We ran hybrid DFT (HSE06) on ytterbium(II) fluoride (P4₂/mnm, No. 136) and found that its calculated least direct gap is 1.41 eV.
When CuScSnS4 (Imma) is calculated with DFT (r2SCAN), the calculated least direct gap is 0.23 eV and the calculated band gap with spin-orbit coupling is 0.23 eV.
We ran hybrid DFT (HSE06) on the neodymium cadmium chromium oxide NdCdCr₂O₈ (I4̄m2, No. 119) (remark: 4f levels left out) and found that its calculated least direct gap is 1.74 eV.
When the barium lead cerium oxide Ba₂PbCeO₆ (R3̄, No. 148) is calculated with hybrid DFT (HSE06), the calculated least direct gap is 3.69 eV, the calculated band gap with spin-orbit coupling is 3.57 eV and the calculated least direct gap with spin-orbit coupling is 3.57 eV.
When the rubidium sodium lithium selenide Rb₂NaLiSe₂ (Ibam, No. 72) is calculated with hybrid DFT (HSE06), the calculated least direct gap is 3.22 eV, the calculated band gap with spin-orbit coupling is 3.03 eV and the calculated least direct gap with spin-orbit coupling is 3.10 eV.
We ran hybrid DFT (HSE06) on PbInMoF6 (P-31c) and found that its calculated least direct gap is 3.16 eV.
When C₆H₄BO₂Br (C2/c, No. 15) is calculated with hybrid DFT (HSE06), the calculated least direct gap is 4.62 eV and the calculated band gap with spin-orbit coupling is 4.55 eV.
We ran hybrid DFT (HSE06) on Ba₂SrB₂O₆ (C2/m, No. 12) and found that its calculated least direct gap is 5.33 eV and its calculated band gap with spin-orbit coupling is 5.33 eV.
We ran hybrid DFT (HSE06) on K3Co(CN)6 (P21/c) and found that its calculated least direct gap is 6.87 eV and its calculated band gap with spin-orbit coupling is 6.84 eV.
We ran hybrid DFT (HSE06) on SnB2S4 (P21/c) and found that its calculated least direct gap is 2.44 eV, its calculated band gap with spin-orbit coupling is 2.41 eV and its calculated least direct gap with spin-orbit coupling is 2.41 eV.
We ran hybrid DFT (HSE06) on sodium manganese(II) phosphate (Cmcm, No. 63) and found that its calculated least direct gap is 5.50 eV.
We ran hybrid DFT (HSE06) on C₁₀H₉N₃O₃ (P1̄, No. 2) and found that its calculated least direct gap is 4.03 eV and its calculated band gap with spin-orbit coupling is 4.01 eV.
We ran hybrid DFT (HSE06) on AuAgCs₂Br₂Cl₄ (I4/mmm, No. 139) and found that its calculated least direct gap is 1.10 eV, its calculated band gap with spin-orbit coupling is 1.03 eV and its calculated least direct gap with spin-orbit coupling is 1.15 eV.
When cesium tetraiodomercurate(II) (P2₁/m, No. 11) is calculated with r²SCAN+rVV10, the calculated least direct gap is 2.23 eV and the calculated band gap with spin-orbit coupling is 2.05 eV.
When the erbium magnesium sulfide Er₂MgS₄ (Fd3̄m, No. 227) is calculated with hybrid DFT (HSE06) (remark: 4f levels left out), the calculated least direct gap is 2.80 eV.
When Pb₈O₁₃As₂ (C2/m, No. 12) is calculated with hybrid DFT (HSE06), the calculated least direct gap is 3.35 eV, the calculated band gap with spin-orbit coupling is 3.01 eV and the calculated least direct gap with spin-orbit coupling is 3.21 eV.